LDA on PBEsol geometries gives randomly placed V atoms on Al sites in RuAl (Pm-3m) (2.8 per 100 lattice sites, or 6% of the Al sites) a density of states at the Fermi level of 0.76 states/(eV atom).
RPBE on rescaled r2SCAN geometries predicts that a freestanding (100) thin film (t = 0.51 nm) of ScAl (Pm-3m) (atomic layers: 3, termination: Al on both faces) has a density of states at the Fermi level of 0.784 states/(eV atom).
r2SCAN on PBEsol geometries gives randomly distributed Cl_Si substitutional defects in TiSi$_{2}$ (Fddd) (Si-site fraction 9%, overall site fraction 6.2/100) a density of states at the Fermi level of 0.33 states/(eV atom).
LDA on PBEsol geometries predicts that randomly distributed Ar_Cu substitutional defects in Cu (Fm-3m) (concentration of 2.9 per 100 host sites) (remark: the lattice partly rebuilt itself on relaxing; a cell changed shape, which a film might not allow) has a density of states at the Fermi level of 0.29 states/(eV atom).
RPBE on rescaled r2SCAN geometries gives a suspended 1.3 nm diameter [100]-oriented nanowire of HfSi$_{2}$ (Cmcm) (Hf$_{10}$Si$_{20}$ per period, 30 atoms in total) (remark: partly reconstructed from the ideal cut) a density of states at the Fermi level of 0.479 states/(eV atom).
RPBE on rescaled r2SCAN geometries predicts that a freestanding (111) thin film (t = 1.78 nm) of OsSi (Pm-3m) (atomic layers: 21, termination: Si on both faces) has a density of states at the Fermi level of 0.253 states/(eV atom).
r2SCAN on PBEsol geometries predicts that anti-site disordering in Cu$_{2}$Al$_{3}$ (P-3m1) (LRO parameter 0.00, ordered = 1, random = 0) (remark: the lattice partly rebuilt itself on relaxing; a cell changed shape, which a film might not allow; not fully relaxed) has a density of states at the Fermi level of 0.28 states/(eV atom) and an energy above the perfect crystal of 0.142 eV/atom.
GGA-PBEsol predicts that randomly distributed Cu_Si substitutional defects in NiSi$_{2}$ (Fm-3m) (Si-site fraction 18%, overall site fraction 12.1/100) has a density of states at the Fermi level of 0.31 states/(eV atom).
GGA-PBEsol predicts that randomly placed Sn atoms on Ru sites in Ru (P63/mmc) (12.0 per 100 lattice sites) has a density of states at the Fermi level of 0.87 states/(eV atom).
PBEsol + non-self-consistent spin-orbit coupling on rescaled r2SCAN geometries predicts that a free-standing 1.49 nm diameter [110] nanowire of AuAl2 (Fm-3m) (41 atoms per repeat, as Al27Au14) (remark: partly reconstructed from the ideal cut) has a density of states at the Fermi level of 0.420 states/(eV atom).
r²SCAN gives a freestanding (110) thin film (t = 1.31 nm) of Ru$_{2}$Al$_{3}$ (I4/mmm) (6-atomic-layer-thick film) a density of states at the Fermi level of 0.481 states/(eV atom).
GGA-PBEsol predicts that randomly distributed Cu_Al substitutional defects in Al (Fm-3m) (concentration of 5.8 per 100 host sites) has a density of states at the Fermi level of 0.37 states/(eV atom).
GGA-PBEsol predicts that F atoms dispersed at random in the lattice interstices of CuAl$_{2}$ (I4/mcm) (concentration of 6.2 per 100 host sites) has a density of states at the Fermi level of 0.32 states/(eV atom).
GGA-PBEsol predicts that randomly distributed W_Ir substitutional defects in IrAl (Pm-3m) (Ir-site fraction 6%, overall site fraction 2.8/100) has a density of states at the Fermi level of 0.18 states/(eV atom).
PBEsol on rescaled r2SCAN geometries predicts that a freestanding (001) thin film (t = 2.12 nm) of Os$_{2}$Al$_{3}$ (I4/mmm) (15-atomic-layer slab, Al-terminated on both sides, unrelaxed spacing of 1.26 Å to the subsurface Os layer) has a density of states at the Fermi level of 0.275 states/(eV atom).
RPBE on rescaled r2SCAN geometries gives a free-standing 2.23 nm thick (100) film of TaC (Fm-3m) (10 atomic layers) a density of states at the Fermi level of 0.292 states/(eV atom).